formula; symmetry; measured; theory; remark; formation energy [eV per atom]
GeBiSbTe4; I-4m2; -; RPBE; -; -0.03
perovskite-type Sc3BIn; -; -; PBEsol; -; -0.41
Ga4As2N3Sb3; #8; -; PBEsol; -; 0.06
AlIn4P5; #82; -; PW91; -; -0.33
Zr2NTe; #25; -; LDA; -; -1.06
hexagonal GaN; -; formation enthalpy = -37.7 kcal/mol (N2 equilibrium pressure); r²SCAN+D3(BJ); doubtful: it includes the strain energy of another functional's geometry; -0.66
PbMnBiO5; #12; -; PBE+U; -; -1.53
NbZr4N5; #166; -; r2SCAN; -; -1.83
HgZn3Se4; Cm; -; MACE-MPA-0 (machine-learned potential); -; -0.58
Hg5SSe2Te2; #44; -; r2SCAN; -; -0.20
AlZnSc2; #123; -; PBEsol; -; -0.44
half-Heusler BiNiSc; #216; -; r2SCAN; -; -0.71